Within DFT-HSE06, O vacancy with added N near the amorphous Al2O3/amorphous InGaZnO4 interface (1.6 Å into the amorphous InGaZnO4 from interface 2) (remark: one site in one model; a metastable level; the glass itself may hold the carrier; includes a wider rearrangement of the stack; an unsure charge correction; this method missed its lab check) is found to have a transition level above valence band of amorphous InGaZnO4 (+3/+2) of 2.15 eV. Within DFT-r2SCAN, V_O with added S near the a-SiO2/a-InGaZnO4 interface (model 2) (0.5 Å into the amorphous InGaZnO4 from interface 1) (remark: one site in one model; the glass itself may hold the carrier; includes a wider rearrangement of the stack; the same calculation in HSE06 missed its lab check) is found to have a transition level above valence band of amorphous InGaZnO4 (+2/0) of 0.48 eV. O vacancy decorated with 2 H atoms near the amorphous HfO2/amorphous InGaZnO4 interface (0.0 Å into the amorphous HfO2 from interface 1) was studied in TASK (remark: one site in one model; one charge is only metastable; the glass itself may hold the carrier; the passivant doesn't stay bonded at the defect; includes a wider rearrangement of the stack; its depth differs with its charge; the same calculation in HSE06 missed its lab check), where its transition level above valence band of amorphous InGaZnO4 (+4/+2) equals 2.71 eV.